TiN(100) (clean surface), reaction 4 PC8H18O3* → P2C16H34O5* + PC8H19O3* + PC8H17O3* + H2O* at a full inhibitor layer of octylphosphonic acid (bound by OctPO3H2 → PC8H18O3* + ½ H2; 5.0 per nm²), in-plane cell area 1.78 nm² by transition-state theory on rev-vdW-DF2//r²SCAN+rVV10 (remark: r2SCAN+rVV10 missed its lab check on layers' densities and losses; a higher saddle may lie on the way; other bonds change too; the saddle may be that of another motion; with estimated vibrations) → Arrhenius activation energy Ea,f of the forward step, T = 250 °C 1.80 eV, log10 of the forward rate constant in s⁻¹ at 250 °C -3.9, log₁₀ of the forward reaction rate per surface site (s⁻¹) at 250 °C, back reaction ignored -3.9